Computed values

At the DFT-HSE06 level, lithium lead phosphide (LiPbP) in P6$_{3}$mc shows a computed minimum direct band gap of 1.22 eV.

At the DFT-HSE06 level, As$_{2}$LiNaSe$_{4}$ in Pc shows a computed minimum direct band gap of 1.54 eV.

At the DFT-r2SCAN level, 2H-CSi in P6$_{3}$mc shows a computed minimum direct band gap of 4.47 eV. Experimentally, CSi (3C, F-43m) has a smallest direct gap of 6.0 eV (298 K).